First-principles data

SrLu2HfO6 (R-3), +2% biaxial strain in the (0001) plane; MS2 (remark: doubtful); orientationally averaged effective hole mass (harmonic average): 3.377 m₀
orthorhombic Cs₄Ag₂AsBi (Amm2); HSE; E_form: -0.40 eV atom⁻¹
Sc2Ni9Ga (P4/mmm), +2.4% biaxial strain in the (001) plane; GGA-PBEsol (remark: doubtful: the run may have ended in a false, metastable or unconverged electronic or spin state); net magnetic moment μ: 0.00 μB per atom
triclinic C₃S₈ (P1̄); rVV10; orientationally averaged effective hole mass (harmonic average): 1.278 m₀